{"formula": "K2CdSnBi2", "sg": "#156", "xc": "TASK", "computed band gap [eV]": 0.00}
{"formula": "Y3Fe2Cd", "sg": "#123", "case": "keeping the Y3Fe2Zn lattice", "xc": "PET-OMat-S (machine-learned potential)", "remark": "without LO-TO splitting", "highest optical phonon frequency at Γ [cm^-1]": 199}
{"formula": "HgGa4As4Se", "sg": "#160", "xc": "PBEsol", "lowest Γ-point phonon frequency excluding acoustic modes (imaginary reported as negative) [cm^-1]": 23.37, "lattice thermal conductivity κ⊥ (normal to c) at room temperature [W/m·K]": 5.290}
{"formula": "A15 V3Ge", "sg": "Pm-3n", "case": "-2.4% uniaxial strain along [110]", "xc": "SevenNet-0 (machine-learned potential)", "elastic strain energy [meV atom⁻¹]": 3.470, "uniaxial stress σ (positive in tension) [GPa]": -3.406}
{"formula": "V2CoC", "sg": "R3m", "case": "on the lattice of V2IrC", "xc": "r2SCAN", "remark": "doubtful", "magnetization M [μB per atom]": 0.21}
{"formula": "In2AlP2As", "sg": "#8", "xc": "r2SCAN+D4", "orientationally averaged effective hole mass (harmonic average) [m0]": 0.215}
{"formula": "MnCo4Cd2In", "sg": "#47", "xc": "PBEsol", "E_form [eV atom⁻¹]": 0.27}
{"formula": "SrH4O2BrCl", "sg": "#8", "xc": "HSEsol", "bulk modulus B [GPa]": 10}